First-principles data

## WZn7 (Fm-3m)
DFT (r2SCAN) results
B0: 124 GPa

## ZrCd₃ (Pm3̄m)
DFT (LDA) results
remark: doubtful: it includes the strain energy of another functional's geometry
formation energy: -0.1 eV per atom

## LuNbO₄ (I4₁/a), with the lattice vectors of LuBiO₄
DFT (PBEsol) results
electron band mass: 2.00 m_0

## La₂Rh₄FeP₃ (P4̄m2)
DFT (r2SCAN) results
C13: 126.5 GPa
C33: 246.6 GPa
C44: 81.97 GPa
highest spin moment of any atom: 2.986 Bohr magnetons
polycrystalline Poisson's ratio ν (Hill average): 0.315
isotropic aggregate VP: 5.514 km/s

## Pb₂Se₃ (R3̄c), +1% (0001) biaxial strain, out-of-plane dimension fixed
rev-vdW-DF2 results
computed energy band gap: 0.0 eV

## FeNiSe (P3̄m1)
SOGGA results
mean density of states in a window of roughly ±0.2 eV centred on EF: 0.723 states/eV per atom
degree of spin polarisation around EF: -8.99 %
highest spin moment of any atom: 2.490 Bohr magnetons
MAE per atom (> 0 for easy axis): 0.016 meV atom⁻¹
MAE per unit volume (positive for easy-axis anisotropy): 0.161 MJ/m³
orbital moment m_orb of the most strongly magnetic element: 0.049 Bohr magnetons

## P₂S₃O₂ (C2/c)
DFT (LDA) results
remark: doubtful: it includes the strain energy of another functional's geometry
formation energy: -0.4 eV per atom

## Cd₃PbS₃Se (P4/mmm), with the lattice vectors of Cd₃HgS₃Se
LDA+SOC results
mean density of states in a window of roughly ±0.2 eV centred on EF: 0.158 states/eV per atom

## beta-acetonitrile (C₂H₃N) (Cmc2₁)
DFT (LDA) results
computed energy band gap: 5.5 eV

## MgMn₂NbO₆ (P1)
DFT (PBEsol) results
volume: 11 Å³ per atom

## Sc₄SiGeS₂ (Cmmm)
DFT (r2SCAN) results
density: 3.700 g/cc
mean nearest-neighbour (NN) spacing: 2.677 Å
lattice constant a: 7.603 Å
unit-cell edge length b: 10.72 Å
lattice constant c: 3.796 Å
mean bond length between the Sc site and its 6 nearest neighbours: 2.684 Å

## NpTe (Fm3̄m)
DFT (PBEsol) results
mean density of states in a window of roughly ±0.2 eV centred on EF: 4.194 states/eV per atom
⟨vF⟩: 0.856 10⁵ m/s
degree of spin polarisation around EF: 89.76 %
VRH shear modulus G: 30.53 GPa
E_Hill: 79.41 GPa
C11: 198.9 GPa

## CrNi₆Sn (P4/mmm), uniaxially strained by +2% along [001]
PET-OMat-S (machine-learned potential) results
volume: 12 Å³ per atom

## Na₂AlH₅ (P4/mmm)
hybrid DFT (HSE06) results
volume: 12 Å³ per atom

## Mg₂Zn₂S₂TeSe (Pm)
hybrid DFT (HSE06) results
mean bond length between the Zn site and its 4 nearest neighbours: 2.483 Å

## Au₂HfS₂Se (C2/m)
r²SCANh results
computed Eg^dir: 1.081 eV